First-principles data

At the DFT (r2SCAN) level, orthorhombic SrSbO₂Cl [Cmcm] shows a maximum phonon frequency of 636 1/cm, a maximum ωLO(Γ) of 636 1/cm, a first moment of the normalized phonon density of states of 252 1/cm, a first-moment Debye temperature of 483 K, a max. phononic bandgap width of 0 1/cm and a phonon zero-point energy EZP of 46.9 meV/atom.
At the DFT (r2SCAN) level, tetragonal Sr₂TiO₃F₂ [P4/nmm] shows a maximum phonon frequency of 893 1/cm, a first moment of the normalized phonon density of states of 295 1/cm, a first-moment Debye temperature of 565 K, a max. phononic bandgap width of 74 1/cm, a phonon zero-point energy EZP of 54.8 meV/atom and a gravimetric heat capacity at constant volume (298 K) of 0.533 J/(g K).